PBEsol ΔSCF on HSE06 geometries run on SiO2 on 4H-SiC(1-100), Si atom (bonded to 4 O at 1.59 to 1.65 Å; 3.3 Å from the defect's centre; 2.0 Å into the amorphous SiO2 from the interface) at a Si dangling bond (backed by three C) (charge 0; spin moment 1 μB; 0.4 Å into the 4H-SiC from the interface) in a stack (remark: atoms' shifts narrowly missed their lab check; one small model of the interface; the mean of any spin-split line; the frozen core made Si's shifts 12% too large in test molecules) finished: Si 2p core-level shift relative to the same atom in the defect-free structure = -0.03 eV
HSE06 run on theta-Al2O3, nearest-neighbor Hf_Al–N_O pair, charge -1, spin 1/2, on the Al site with 6 O at a mean 1.93 Å and the O site with 4 Al at a mean 1.93 Å, about Cs symmetry, nucleus: Al with 4 O at 1.75 to 1.80 Å, 2.98 Å from the atom with the most spin, mean of 2 alike finished: aluminum-27 nuclear quadrupole coupling eQV_zz/h = -5.55 MHz, asymmetry parameter of the electric-field-gradient (EFG) tensor = 0.84, integrated spin magnetization in the atom's Voronoi volume = 0.117 electrons, s-orbital spin population in the atom's PAW sphere = 0.004 electrons, site-projected net spin of p character (PAW sphere) = 0.014 electrons, N_d↑ − N_d↓ in the atom's PAW sphere = 0.013 electrons
r²SCAN run on zincite (ZnO), nearest-neighbor Al_Zn–Mg_Zn pair, charge +1, Cs symmetry, local vibrational mode: the 9th highest of 9, in a phonon gap (remark: its lab check passed, but had no case like this) finished: harmonic wavenumber shift Δν̃ of the ²⁶Mg-labelled defect relative to the ²⁴Mg defect = -1.1 cm⁻¹, harmonic isotopic shift on replacing ¹⁶O with ¹⁸O at a site 1.79 Å from the defect's Al = -2.8 cm⁻¹
r²SCAN run on non-crystalline In–Ga–Zn oxide with [In]:[Ga]:[Zn] = 1:1:4, 11 O atoms (those within 4 Å of the defect) at interstitial H (charge -1; as H on metal; nearest metals Zn at 1.6 Å, Zn at 1.8 Å, Zn at 2.7 Å, Zn at 3.0 Å and Ga at 3.1 Å) (remark: not checked against measurements; a learned potential made the glass; usually not the lowest form at this charge; without the cell's charged background, about 0.2 eV higher per unit of positive charge) finished: mean O 1s binding energy shift in the initial-state approximation, relative to the same atoms without the defect = -0.07 eV
RPBE run on a single Co adatom on Cu(111) with Zr in a quarter of its top layer (remark: the same calculation in r2SCAN+rVV10 missed its lab check on metal adatoms; the adatom is metastable, as it's lower once it enters or rearranges the surface; functionals disagree on its spin; the added element's arrangement is assumed) finished: adatom adsorption energy E_ads (gas-phase atom as zero, negative if bound) = -2.989 eV
HISS run on diamond cubic Si (Fd-3m), Zn on Si's site next to interstitial O, net spin 1 μB at charge -1 and 0 μB at charge -2 (remark: the pair isn't bound at some charges) finished: generalized coordinate change ΔQ, charge states -1/-2 = 3.93 amu^½ Å, max. atomic displacement, -1/-2 = 0.76 Å
LAK on r2SCAN geometries run on amorphous In-Ga-Zn oxide (In:Ga:Zn = 3:1:1), In atom (bonded to 5 O at 2.09 to 2.23 Å), defect-free, quenched sample 5 (remark: such values missed their lab check, which had only other elements; a learned potential made the glass) finished: ¹¹⁵In NQCC (C_Q) = -211 MHz
G0W0@ωB97X-D3(BJ)//ωB97X-D3(BJ) run on gaseous SiF3(SH), name: trifluoro(sulfanyl)silane (remark: not checked against measurements) finished: IE of occupied level 10, numbered from the top with degenerate levels merged = 20.4 eV, IE of occupied level 11, numbered from the top with degenerate levels merged = 24.1 eV, IE of occupied level 12, numbered from the top with degenerate levels merged = 38.1 eV, IE of occupied level 13, numbered from the top with degenerate levels merged = 38.9 eV
HSE06 run on N vacancy with added H and F near the interface of Si3N4 on the polar faces of GaN, 1.4 Å inside GaN from interface 1, Si3N4/GaN on the (0001) Ga face (remark: one site in one model; this method missed its lab check) finished: E_t − E_v (+3/+1), GaN = 2.05 eV
r²SCAN run on C at an interstitial site near the interface between (0001)-oriented 4H-SiC and its Al2O3 overlayer, 1.7 Å into the 4H-SiC from interface 2, the C face, (000-1), of 4H-SiC against Al2O3, bonded to 2 C at charge +2, bonded to 2 C + 1 Si at charge -2 (remark: one site in one model; includes a wider rearrangement of the stack; the defect moves or rebonds away from this site; not converged with the cell's size; the same calculation in HSE06 missed its lab check) finished: effective correlation energy U_eff at charge state +1 = -0.95 eV, effective correlation energy U_eff at charge state 0 = 1.00 eV, effective correlation energy U_eff at charge state -1 = 1.04 eV, effective correlation energy U_eff at charge state -2 = 0.53 eV
LAK on r2SCAN geometries run on non-crystalline In–Ga–Zn oxide with [In]:[Ga]:[Zn] = 3:2:1, In atom (neighbours O at 2.08, 2.14, 2.22 and 2.33 Å; H at 1.76 Å; nearest metal Ga at 2.88 Å; 1.76 Å from the defect) at interstitial H (charge -1; as H on metal; nearest metals In at 1.8 Å, In at 2.2 Å, Ga at 3.0 Å, Zn at 3.6 Å and In at 3.7 Å) (remark: such values missed their lab check, which had only other elements; a learned potential made the glass; usually not the lowest form at this charge; includes a lasting rearrangement of the glass) finished: ¹¹⁵In NQCC (C_Q) = -224 MHz, EFG tensor asymmetry = 0.89
r2SCAN+rVV10 run on reconstructed fluorinated monoclinic HfO2(-111) surface bearing F, after adsorption of 6.1 HF/nm², reaction HF(g) → HF(surface, split or whole), 1.31 nm² slab cell (remark: not checked against measurements; a rebuilt layer, which a real surface needn't reach) finished: integral reaction energy at this coverage, averaged from zero coverage = -1.25 eV, coverage-averaged reaction energy, 4.6 nm⁻² → this coverage = -1.11 eV
DD-PBE0 on HSE06 geometries run on ordered Hf0.5Zr0.5O2 (Pc, No. 7), nearest-neighbor W_Hf–V_Zr pair, polar orthorhombic phase, Hf and Zr in alternate (001) planes, charge -1, spin 1/2, about C1 symmetry, nucleus: Zr with 7 O at 2.00 to 2.29 Å, 2.13 Å from the atom with the most spin (remark: this charge is never the stable one; the isotropic part lacks core polarization) finished: axial hyperfine parameter b of ⁹¹Zr (defined by A∥ = a + 2b) = -1.26 MHz
HSE06-D3(BJ)//r2SCAN+rVV10 run on clean monoclinic WO3(001) surface, etch step *OH + *OH → *O + H2O(g) (H2O forming from OH and a neighbouring OH; once the site has reacted with 2 HF), 1.08 nm² slab cell (remark: not checked against measurements; the initial surface may have a lower form) finished: activation barrier = 0.79 eV, reverse activation energy from the adsorbed products = 1.17 eV
binary-encounter-Bethe (BEB) theory on G0W0 levels//ωB97X-D3(BJ) run on gaseous AlF(OH)2, name: fluorodihydroxoaluminium (remark: not checked against measurements) finished: total ionisation cross section σ_ion for 200 eV electrons = 6.42 Å², total ionisation cross section σ_ion for 500 eV electrons = 4.04 Å², total ionisation cross section σ_ion for 1000 eV electrons = 2.52 Å²
PBEsol on HSE06 geometries run on A-La2O3, nearest-neighbor Al_La–Y_La pair, +1 charge state, S = 1/2, symmetry close to C1 (remark: a lower, rearranged state exists) finished: integrated spin density summed over all Al sites = 0.00 electrons, integrated spin density summed over all La sites = 0.00 electrons, integrated spin density summed over all O sites = 1.01 electrons, integrated spin density summed over all Y sites = -0.01 electrons
HSE06 run on indium gallium zinc oxide InGaZnO4 (P2/m, No. 10), Re_Ga defect, Ga and Zn ordered in rows, charge +2, spin 1, about Cs symmetry, nucleus: O with 1 Re at 1.86 Å, 1 Ga at 1.99 Å and 1 Zn at 2.11 Å, 1.86 Å from the atom with the most spin, mean of 2 alike finished: a_iso(¹⁷O) = -4.00 MHz, axial component of the ¹⁷O hyperfine tensor, (A∥ − A_iso)/2 = -9.37 MHz, nuclear quadrupole coupling constant of ¹⁷O = 6.25 MHz, asymmetry parameter of the electric-field-gradient (EFG) tensor = 0.36, integrated spin magnetization in the atom's Voronoi volume = 0.105 electrons, s-orbital spin population in the atom's PAW sphere = 0.001 electrons
rev-vdW-DF2 run on OH-terminated α-cristobalite SiO2(101) with 4.9 single Si-OH groups per nm², band of the Si-O stretch of O bonded to Hf and Si (mixed with the Hf-O stretch of O bonded to Hf and Si; one mode per cell) at the reacting site before the step O-HfBr3* + NH3 → O-HfBr2(NH2)* + HBr (earlier: HfBr4 binds at O-H and loses Br as HBr), 1.6 nm² per periodic cell (remark: not checked against measurements) finished: IR intensity per cell from the dynamic dipole normal to the surface = 380 km/mol
r2SCAN+rVV10 run on short-circuited Rh(110)/Pca2_1-Hf0.5Zr0.5O2(001)/Rh(110) heterostructure, 8 cation planes thick, ordered alloy, fcc Rh strained to fit the film, abrupt single-domain model, polarization counted from cubic fluorite, polarized from bottom to top, with one O moved from the film's outermost layer into the electrode at the bottom interface, one per 79 Å², neutral cell (remark: this method missed its lab check; an electrode reconstructed; the defect may be spread over several sites) finished: total-energy change for uptake of that oxygen atom by the electrode = 2.96 eV
harmonic transition-state theory on RPBE//rev-vdW-DF2 run on *CH3CCHC(CH2)O → *CH2C(O)CHC + *CH3 on the Al-terminated (10-11) facet of Ni2Al3 finished: log10(k_f/s⁻¹) at 200 °C = 3.3, log10(k_f/s⁻¹) at 300 °C = 5.1, log10(k_f/s⁻¹) at 400 °C = 6.3, base-10 logarithm of the per-site reverse rate constant in s⁻¹ at 300 °C and unit coverages = -4.5
harmonic transition-state theory on optB88-vdW//rev-vdW-DF2 run on Mo((CH3)3CN)2(N(CH3)2)2* → Mo((CH3)3CN)2(CH3NCH2)(N(CH3)2)* + H* on Mo(110) at an Si precoverage of 14.3 nm⁻², slab cell with a surface area of 1.75 nm² (remark: the same calculation in rev-vdW-DF2 missed its lab check on clean surfaces' barriers; the surface itself rearranges; an adsorbed state may be short-lived) finished: base-10 logarithm of the per-site reverse rate constant in s⁻¹ at 300 °C and unit coverages = -3.5
HSE06 run on B-Ta2O5 (C2/c), Fe on Ta's site finished: r_min(Fe–O), charge state q = -3 = 1.96 Å, Δr(Fe) from the lattice site, q = -3 = 0.05 Å
PBEsol run on diffusion of the pair of substitutional Ag and a vacancy on Si sites along the (114)[1-10] symmetric tilt grain boundary in C11b WSi2 (remark: not checked against measurements; may be too low, as the bulk's cell is small) finished: migration barrier in the easiest direction minus the bulk's, plus the segregation energy = -2.86 eV
PW6B95-D3(BJ)//ωB97X-D3(BJ) run on gas-phase reactant complex of AlH(CH3)2 + CH3CH(CH3)OH -> AlH(CH3CH(CH3)O)(CH3) + CH4 (protolysis), in the singlet electronic state (remark: not checked against measurements) finished: ΔH_298 with respect to the isolated reactants = -87.6 kJ mol⁻¹